Simulation summary

cubic gallium arsenide, Ga-Ga pair (Ga<sub>As</sub>–Ga<sub>As</sub>), charge -1, spin 1/2, about C1 symmetry, nucleus: As with 4 Ga at 2.45 to 2.49 Å, 4.14 Å from the atom with the most spin
functional: HSE06
remark: sensitive to the k-mesh; the isotropic part lacks core polarization; in a test radical the isotropic part was over 25% off the all-electron value
isotropic ⁷⁵As hyperfine coupling a: 31.1 MHz
axial ⁷⁵As hyperfine coupling b (A∥ = a + 2b): 16.6 MHz